strontium lithium phosphide (SrLiP) (P63/mmc); MACE-MPA-0 (machine-learned potential); V/N: 22.4 Å^3/atom
rubidium lanthanum indium oxide (Rb2LaInO4) (P2/m); PBEsol; V/N: 17.3 Å^3/atom
cerium molybdenum oxide (Ce2MoO6) (I-42m); rMS-RPBEl; V/N: 16.2 Å^3/atom
intermetallic Pd3Pt2Ni3 (R3m), at 12 GPa; PBEsol; V/N: 12.7 Å^3/atom